Calculated properties

Formula  Symmetry  Case  Theory  Remark  Result
sinoite (N2OSi2)  -  defect pair of an O monovacancy and a Si monovacancy, charge -3, spin 1/2, about C1 symmetry, nucleus: N with 2 Si at 1.61 to 1.62 Å, 3.77 Å from the atom with the most spin  r2SCAN on HSE06 geometries  -  ¹⁴N NQCC -1.09 MHz; atomic spin population (Voronoi partitioning) 0.015 electrons
m-O2Zr  -  defect pair of a N dopant on an O site and an O monovacancy, charge 0, spin 1/2, on the O site with 4 Zr at a mean 2.21 Å and the O site with 3 Zr at a mean 2.09 Å, about C1 symmetry, nucleus: N with 4 Zr at 2.09 to 2.24 Å, part of the defect, 4.41 Å from the atom with the most spin  r2SCAN on HSE06 geometries  -  ¹⁴N NQCC -0.63 MHz; atomic spin population (Voronoi partitioning) 0.052 electrons
β-N4Si3  -  defect pair of a C dopant on a N site and a N monovacancy, charge +1, spin 1/2, on the N site with 3 Si at a mean 1.74 Å and the N site with 3 Si at a mean 1.74 Å, about C1 symmetry, nucleus: N with 3 Si at 1.73 to 1.74 Å, 2.89 Å from the atom with the most spin  r2SCAN on HSE06 geometries  this charge is never the stable one  ¹⁴N NQCC -2.20 MHz; atomic spin population (Voronoi partitioning) 0.022 electrons
BN  F-43m  B self-interstitial, charge +2, spin 1/2, about C3v symmetry, nucleus: N with 4 B at 1.50 to 1.59 Å, 2.49 Å from the atom with the most spin, mean of 3 alike  r2SCAN on HSE06 geometries  this charge is never the stable one  ¹⁴N NQCC 0.46 MHz; atomic spin population (Voronoi partitioning) 0.023 electrons
hexagonal GaN  -  defect pair of a Si dopant on a Ga site and a Ga monovacancy, charge +1, spin 3/2, about C1 symmetry, nucleus: N with 3 Ga at 1.93 to 1.94 Å, with the most spin  r2SCAN on HSE06 geometries  a state with opposed spins is lower; the ground state is unsure  ¹⁴N NQCC 4.10 MHz; atomic spin population (Voronoi partitioning) 0.836 electrons
wurtzite AlN  P63mc  C on N's site next to a vacancy of N, charge +1, spin 1/2, about Cs symmetry, nucleus: N with 4 Al at 1.89 to 1.92 Å, 3.7 Å from the atom with the most spin  r2SCAN on HSE06 geometries  -  ¹⁴N NQCC 0.64 MHz; atomic spin population (Voronoi partitioning) 0.035 electrons
monoclinic HfO2  P21/c  Al on Hf's site next to N on O's site, charge +3, spin 1/2, on the O site with 3 Hf at a mean 2.08 Å, about C1 symmetry, nucleus: N with 2 O at 1.30 to 1.35 Å, 1 Al at 1.92 Å and 1 Hf at 2.84 Å, part of the defect and with the most spin  r2SCAN on HSE06 geometries  -  ¹⁴N NQCC 4.84 MHz; atomic spin population (Voronoi partitioning) 0.554 electrons
cubic Y2O3  Ia-3  N on O's site, charge +2, spin 1/2, about C1 symmetry, nucleus: N with 1 O at 1.38 Å and 3 Y at 2.30 to 2.58 Å, part of the defect and with the most spin  r2SCAN on HSE06 geometries  -  ¹⁴N NQCC -7.54 MHz; atomic spin population (Voronoi partitioning) 0.693 electrons
alpha-Al2O3  R-3c  interstitial N, charge 0, spin 1/2, about C1 symmetry, nucleus: N with 1 O at 1.31 Å and 3 Al at 1.87 to 2.04 Å, part of the defect and with the most spin  r2SCAN on HSE06 geometries  -  ¹⁴N NQCC -6.04 MHz; atomic spin population (Voronoi partitioning) 0.469 electrons
GaInO4Zn  P2/m  defect pair of a N dopant on an O site and a N dopant on an O site, Ga and Zn ordered in rows, charge +3, spin 1/2, on the O site with 2 Ga and 2 Zn at a mean 1.99 Å and the O site with 1 Ga and 3 In at a mean 2.15 Å, about Cs symmetry, nucleus: N with 1 N at 1.18 Å and 1 Ga at 1.98 Å, part of the defect, 1.18 Å from the atom with the most spin  r2SCAN on HSE06 geometries  -  ¹⁴N NQCC 3.89 MHz; atomic spin population (Voronoi partitioning) 0.278 electrons
diamond cubic Si  Fd-3m  Au on Si's site next to N on Si's site, charge -1, spin 1/2, about Cs symmetry, nucleus: N with 3 Si at 1.84 Å, part of the defect, 3.07 Å from the atom with the most spin  r2SCAN on HSE06 geometries  -  ¹⁴N NQCC -3.12 MHz; atomic spin population (Voronoi partitioning) 0.007 electrons
anatase O2Ti  I41/amd  N dopant on an O site, charge +2, spin 1/2, about Cs symmetry, nucleus: N with 1 O at 1.37 Å and 3 Ti at 1.97 to 2.69 Å, part of the defect and with the most spin  PBEsol on HSE06 geometries  this charge is never the stable one; the sign means little, as η is near 1  ¹⁴N NQCC -4.53 MHz